DFT results

decomposition of surface-bound MoOI$_3$ to surface-bound MoI$_3$ and oxygen adatom on Mo(110)
functional: harmonic transition-state theory on rev-vdW-DF2
remark: this method missed its lab check on barriers; further bonds break past the saddle
log10(k$_f$/s⁻¹) at 200 °C: 11.9
log10(k$_f$/s⁻¹) at 300 °C: 12.0
log10(k$_f$/s⁻¹) at 400 °C: 12.1

decomposition of surface-bound CH$_3$C(C)C(CH$_3$)O to surface-bound CH$_3$C(C)C(CH$_2$)O and hydrogen adatom on Ru(0001)
functional: harmonic transition-state theory on r2SCAN+rVV10//rev-vdW-DF2
remark: the same calculation in rev-vdW-DF2 missed its lab check on barriers
log10(k$_f$/s⁻¹) at 200 °C: 8.4
log10(k$_f$/s⁻¹) at 300 °C: 9.1
log10(k$_f$/s⁻¹) at 400 °C: 9.6
300 °C reverse rate constant per site at unit coverages, log10(k/s⁻¹): 5.8

CCHCHCCHC* dissociation into CCHCHC* and CHC* on O-precovered Rh(111) (6.0 O/nm²), lateral cell area: 1.01 nm²
functional: harmonic transition-state theory on RPBE//rev-vdW-DF2
log10(k$_f$/s⁻¹) at 200 °C: -7.1
log10(k$_f$/s⁻¹) at 300 °C: -3.5
log10(k$_f$/s⁻¹) at 400 °C: -1.0
300 °C reverse rate constant per site at unit coverages, log10(k/s⁻¹): 5.7

conversion of surface-bound IrF$_6$ and BH$_2$ into surface-bound IrF$_5$ and BH$_2$F on Ir(211)
functional: harmonic transition-state theory on rev-vdW-DF2
remark: this method missed its lab check on barriers; DFT didn't follow the whole path; further bonds break past the saddle
log10 of the site-normalized forward rate constant in s⁻¹ at unit coverages, 200 °C: 8.2
log10 of the site-normalized forward rate constant in s⁻¹ at unit coverages, 300 °C: 9.0
log10 of the site-normalized forward rate constant in s⁻¹ at unit coverages, 400 °C: 9.6